First-principles data

ordered Zr0.5Ti0.5PdSi (R3m) was studied in PBEsol, where its electron effective mass equals 0.90 electron masses.
Within LDA, TiIrSi (P-62m) is found to have a density of states within about 0.2 eV of the Fermi level of 0.690 states/eV per atom.
Within HSE06, FrK2AgAu2Sb2 (C2/m) is found to have a calculated smallest direct gap of 1.392 eV and a median energy of the optical transitions of 3.614 eV.
Within r2SCAN+SOC, Pb2RuTaO6 (P4/mmm) (at 5 gigapascals) is found to have a magnetic moment of 0.10 μB per atom.
Within TPSS, Cs2Zn2SbP (P-6m2) is found to have a volume of 32.6 Å³ per atom.
Within r2SCAN+D3(BJ), ordered Hf0.5Zr0.5I2Cl (C2) (under biaxial strain of -1% in the (001) plane) is found to have a lattice constant a of 7.211 Å, a lattice constant b of 12.27 Å, a lattice constant c of 6.294 Å, a density of 5.057 g/cm³, a mean distance to the nearest neighbour of 2.704 Å and a shortest distance from Hf to its first shell of neighbours of 2.514 Å.
L12 FePt3 (Pm-3m) (under biaxial strain of -1.6% in the (001) plane) was studied in LDA (remark: not the ground state), where its density of states within about 0.2 eV of the Fermi level equals 1.278 states/eV per atom, its mean Fermi velocity equals 3.019 10⁵ m/s, its spin polarisation near the Fermi level equals -41.17 %, its largest spin moment on one atom equals 2.956 μB, its magnetocrystalline anisotropy (positive for an easy axis) equals 0.170 meV/atom and its magnetocrystalline anisotropy per volume (positive for an easy axis) equals 1.979 MJ/m³. Measurements on FePt3 (chemically disordered, Fm-3m) find a magnetic anisotropy constant of 0.006 MJ/m³ (film, uniaxial Ku, disordered by ion irradiation). Measurements on unstrained FePt3 (Cu3Au type, Pm-3m) find an ordered moment of 3.3 μB (for Fe, 0 K, saturation moment).
Within PBEsol, Ba2SrRuO6 (I4/m) is found to have a formation energy of -2.24 eV per atom.
Within optB88-vdW, MoSe2 (C2/m) (lattice fixed to that of MoTe2) is found to have a density of states within about 0.2 eV of the Fermi level of 0.455 states/eV per atom.
NbTi2Si3C6 (P3m1) was studied in LDA, where its volume equals 11.5 Å³ per atom.
HfO3 (Cmcm) (under biaxial strain of +0.5% in the (010) plane) was studied in r2SCAN+D3(BJ), where its electron effective mass equals 0.97 electron masses.
Within r2SCAN, Ca2N2S (C2/c) (at 2 gigapascals) is found to have a lattice constant a of 13.61 Å, a lattice constant b of 3.869 Å, a lattice constant c of 6.679 Å, a density of 2.749 g/cm³, a mean distance to the nearest neighbour of 1.983 Å and a shortest distance from N to its first shell of neighbours of 1.240 Å.